{"compound": "hydroxylated monoclinic-phase HfO2 (-111), OH site density 2.3 per nm² terminal plus 2.3 per nm² bridging", "system": "reaction O-H* + Hf(MeCp)2Me(OMe) → O-Hf(MeCp)Me(OMe)* + MeCpH (first ligand exchange), surface cell area 1.31 nm²", "method": "HSE06-D3(BJ)//r2SCAN+rVV10", "remark": "r2SCAN+rVV10 missed its lab check on barriers; a higher saddle may lie on the way; crowded by its periodic images", "ΔE‡ (from the adsorbed state) [eV]": 1.31, "transition-state energy relative to the separated reactants [eV]": -0.55, "backward barrier from the adsorbed products [eV]": 1.98, "overall activation energy, largest rise from any state to a later one, with desorption included [eV]": 1.31}
{"compound": "otherwise adsorbate-free Si(001)-(2×1)", "system": "reaction SiH3* → SiH2* + H* (decomposition of an adsorbed fragment; the group's H moves to a surface Si atom that is three or more bonds from its site, and its Si atom bonds to a surface Ge atom that is bonded to its site) at the two atoms of one dimer (Si-SiH3 and Ge-H), surface cell area 2.36 nm²", "method": "RPBE//r2SCAN+rVV10", "remark": "r2SCAN+rVV10 missed its lab check on barriers; a bare dimer is flat rather than buckled in some state; a lower path may exist; a spin crossing wasn't calculated; a structure isn't fully relaxed; its electronic state is in doubt", "forward activation energy [eV]": 1.09, "reverse barrier [eV]": 0.70}
{"compound": "a-SiO2 surface, OH coverage 4.1 nm⁻²", "system": "etch step (*O)2SiF(OH) + HF(g) + HF(g) → (*O)2SiF2 + HF(g) + H2O(g) (HF replacing OH, with a second HF as the proton's relay), Si site with initial d(Si–F) = 1.59 Å and d(Si–O) = 1.59, 1.61, 1.63 Å, 1.45 nm² supercell", "method": "RPBE//r2SCAN+rVV10", "remark": "r2SCAN+rVV10 missed its lab check on barriers; one patch of a glass that a learned potential made; one site of one small amorphous model; the reference surface relaxed to a lower form; the surface is metastable, as it has a lower form", "barrier height measured from the adsorbed state [eV]": 0.80, "transition-state energy relative to the separated reactants [eV]": 0.43, "backward barrier from the adsorbed product state [eV]": 0.74, "overall energy barrier, desorption included (largest energy rise from any state to any later state) [eV]": 0.80}
{"compound": "otherwise clean Si(001)-2×1 with one Ga atom occupying the closest equivalent top site that is not bonded to the site", "system": "reaction H* + H* → H2(g) (recombinative desorption) at the two atoms of one dimer (Si-H and Si-H), surface cell area 2.36 nm²", "method": "rev-vdW-DF2//r2SCAN+rVV10", "remark": "r2SCAN+rVV10 missed its lab check on barriers", "forward activation energy [eV]": 2.40, "backward barrier from the adsorbed products [eV]": 0.63}
{"compound": "Si(100)-(2×1):Cl with one Cl per dimer atom", "system": "etch step (*O)(*Si)(*SiCl)SiCl + Cl2(g) → (*O)(*Si)SiCl2 + *SiCl2 (Cl2 breaking the Si-Si dimer bond; O inserted in one of its back bonds), 1.18 nm² supercell", "method": "HSE06-D3(BJ)//r2SCAN+rVV10", "remark": "r2SCAN+rVV10 missed its lab check on barriers; a lower path may exist", "barrier height ΔE‡ above the adsorbed pre-reaction complex [eV]": 0.77, "transition-state energy relative to the separated reactants [eV]": 0.56, "overall Ea (max. rise from any state to a later state) [eV]": 0.77}
{"compound": "Mo(110), with half a layer of O in threefold hollows (2×1)", "system": "reaction Hf(NMe2)4 → C8H23HfN4* + H* (by C-H scission, on the surface's metal atoms; Hf(NMe2)4 = tetrakis(dimethylamido)hafnium), 1.12 nm² cell", "method": "rev-vdW-DF2//r2SCAN+rVV10", "remark": "r2SCAN+rVV10 missed its lab check on barriers; a lower path may exist; crowded by its periodic images; other bonds change too; the adsorbed molecule has a nearly broken bond", "barrier height measured from the adsorbed state [eV]": 0.74}
{"compound": "Si44N62H26 model of a-SiN:H with 20% hydrogen content", "system": "reaction Si-N + H2O → Si-OH + H-N of one molecule with one Si-N bond, at one 1.79 Å bond picked for a low transition state and for a low product, with the attacked Si bonded to 1 H and 3 N, and the leaving N to 1 H and 2 Si at angles of 109° and 136° to the bond", "method": "r2SCAN on r2SCAN+rVV10 geometries", "remark": "barely checked against measurements; the glass is a bond-switching model; probably about 0.2 eV too low, to judge by coupled cluster on molecules", "activation energy relative to the molecule's lowest-energy state next to the bond [eV]": 0.64}
{"compound": "clean GaAs(001)-c(4×4)β", "system": "reaction AsH3(g) → AsH2* + H* (dissociative adsorption) at the two atoms of one dimer (bare As and bare As), the dimer is the middle one of its block, 1.28 nm² cell", "method": "HSE06-D3(BJ)//r2SCAN+rVV10", "remark": "r2SCAN+rVV10 missed its lab check on barriers", "ΔE‡ (from the adsorbed state) [eV]": 1.76, "transition-state energy relative to the separated reactants [eV]": 1.33, "energetic span of the reaction path (largest rise from any state to a later one) [eV]": 1.76}
{"compound": "bare TiN(100)", "system": "reaction Ru(dmbd)(CO)3 → Ru(dmbd)(CO)2* + CO* (Ru(dmbd)(CO)3 = tricarbonyl(2,3-dimethylbutadiene)ruthenium) at a full inhibitor layer of butanethiol (bound by BuSH → C4H9S* + ½ H2; 5.6 per nm²), 1.78 nm² cell", "method": "rev-vdW-DF2//r2SCAN+rVV10", "remark": "not checked against measurements; from a constrained structure, not a true saddle; its electronic state is in doubt; the inhibitors move aside, over an unknown barrier; the reference layer relaxed to a lower form", "barrier height measured from the adsorbed state [eV]": 6.47}
{"compound": "pristine monoclinic WO3(001)", "system": "ligand transfer O* + SF4 → O-SF3* + F*, which hands F to a top W atom (originally bonded to 5 O), surface unit cell of 1.08 nm²", "method": "r2SCAN+rVV10", "remark": "not checked against measurements; a higher saddle may lie on the way; a lower path may exist", "barrier height measured from the adsorbed state [eV]": 1.31, "transition-state energy relative to the separated reactants [eV]": 0.29, "reverse barrier [eV]": 0.68, "effective barrier, defined as the largest rise from any state to a later state [eV]": 1.31}
{"compound": "clean GaAs(110)", "system": "reaction Be (adatom) + Ga (top layer) → Be (top layer) + Ga (adatom) (an adatom's exchange into the top layer), 1.35 nm² cell", "method": "HSE06-D3(BJ)//r2SCAN+rVV10", "remark": "not checked against measurements", "forward activation energy [eV]": 0.31, "reverse barrier [eV]": 1.16}
{"compound": "clean (111) surface of germanium in its 2×2 adatom reconstruction", "system": "reaction Ge2H6(g) → GeH3* + GeH3* (dissociative adsorption; GeH3 goes to the Ge adatom and GeH3 to the Ge rest atom) at an adatom and the nearest rest atom (bare Ge and bare Ge), surface cell area 1.66 nm²", "method": "r2SCAN+rVV10", "remark": "this method missed its lab check on barriers", "ΔE‡ (from the adsorbed state) [eV]": 0.79, "transition-state energy relative to the separated reactants [eV]": 0.41, "reverse barrier [eV]": 1.75, "energetic span of the reaction path (largest rise from any state to a later one) [eV]": 0.79}